Calculated properties

crystal  case  functional  remark  result
HCl adsorbed on bare rutile GeO2(110)  coverage 0.93 per nm², reacted: split into Cl (on Ge) and H (on O), 1 Cl-H bond opened  r2SCAN+rVV10  -  net Bader charge on the adsorbate's original atoms 0.06 e; adsorption-induced vacuum level shift -0.12 eV
F2 adsorbed on Si(110), with one H on each top Si atom  coverage 0.80 per nm², reacted: split into 2 × F (on Si), 1 F-F bond opened  r2SCAN+rVV10  -  net Bader charge on the adsorbate's original atoms -1.75 e; adsorption-induced vacuum level shift 0.36 eV
H2O on clean anatase TiO2(001)  coverage 0.78 per nm², reacted: split into OH (on Ti) and H (on O), 1 O-H bond opened  r2SCAN+rVV10  the real surface's reconstruction is left out  net Bader charge on the adsorbate's original atoms 0.08 e; adsorption-induced vacuum level shift 0.04 eV
ClF3 adsorbed on the clean NiSi(010) surface, indexed in the Pnma setting with b shortest  coverage 0.89 per nm², reacted: split into Cl (on Si) and 3 × F (on Si), 3 Cl-F bonds opened  r2SCAN+rVV10  the thin slab distorts; the surface is metastable, as it has a lower form  net Bader charge on the adsorbate's original atoms -3.37 e; work function shift upon adsorption 0.66 eV